Simulation summary

| crystal | space group | system | functional | calculated band-gap energy [eV] | observed |
|---|---|---|---|---|---|
| TiO2 | P6222 | -1% biaxial strain in the (10-10) plane | B3LYP | 5.15 | unstrained TiO2 (anatase, I41/amd): band gap = 3.2 eV (bulk value) |
| FeAsCl | Pmn21 | at 7.5 GPa | r2SCAN0 | 2.42 | - |
| HfSi7C8 | Pm | - | r²SCAN | 1.94 | - |
| ThSb2 | P4/nmm | +1.5% biaxial strain in the (110) plane | r²SCAN | 0.00 | - |